Calculated properties

Compound	Symmetry	Method	Result
AlH5C6OCl2	P-1	r2SCAN+rVV10	density of states effective mass for electrons 3.1 m_e; effective density of states in the conduction band at 300 K 1.4e+20 per cm³; energy difference between the first and second conduction bands 0.53 eV; hole effective mass m_p* 2.4 m_e; density of states effective mass of holes 4.7 m_e; N_V (300 K) 2.6e+20 per cm³
RbCeF4	Pnma	r2SCAN+U	density of states effective mass for electrons 32 m_e; effective density of states in the conduction band at 300 K 4.5e+21 per cm³; energy separation to the next conduction band of the same spin 0.00 eV; energy separation to the opposite-spin conduction band minimum 0.88 eV; density of states effective mass of holes 24 m_e; N_V (300 K) 2.9e+21 per cm³
C15H12F3N3	P-1	r2SCAN+rVV10	density of states effective mass for electrons 8.5 m_e; effective density of states in the conduction band at 300 K 6.2e+20 per cm³; energy difference between the first and second conduction bands 0.00 eV; hole effective mass m_p* 4.3 m_e; density of states effective mass of holes 6.5 m_e; N_V (300 K) 4.2e+20 per cm³
AuPClF3	Pnma	r2SCAN+rVV10	density of states effective mass for electrons 1.6 m_e; effective density of states in the conduction band at 300 K 4.9e+19 per cm³; energy difference between the first and second conduction bands 0.00 eV; hole effective mass m_p* 1.2 m_e; density of states effective mass of holes 2.7 m_e; N_V (300 K) 1.1e+20 per cm³
Bi2(AsO5)(OH)	Cm	r2SCAN meta-GGA	density of states effective mass for electrons 0.37 m_e; effective density of states in the conduction band at 300 K 5.6e+18 per cm³; energy difference between the first and second conduction bands 2.16 eV; hole effective mass m_p* 1.1 m_e; density of states effective mass of holes 1.3 m_e; N_V (300 K) 3.8e+19 per cm³
Na2HoWO4(PO4)	Ibca	r2SCAN meta-GGA	density of states effective mass for electrons 4.9 m_e; effective density of states in the conduction band at 300 K 2.7e+20 per cm³; energy difference between the first and second conduction bands 0.00 eV; hole effective mass m_p* 12 m_e; density of states effective mass of holes 15 m_e; N_V (300 K) 1.4e+21 per cm³
C4H14O6P2Sn	P21/c	r2SCAN+rVV10	density of states effective mass for electrons 2.8 m_e; effective density of states in the conduction band at 300 K 1.2e+20 per cm³; energy difference between the first and second conduction bands 0.00 eV; hole effective mass m_p* 6.7 m_e; density of states effective mass of holes 9.2 m_e; N_V (300 K) 7.1e+20 per cm³
Rb4IO5	I4	r2SCAN meta-GGA	density of states effective mass for electrons 3.8 m_e; effective density of states in the conduction band at 300 K 1.9e+20 per cm³; energy separation to the next conduction band of the same spin 2.86 eV; hole effective mass m_p* 26 m_e; density of states effective mass of holes 18 m_e; N_V (300 K) 1.9e+21 per cm³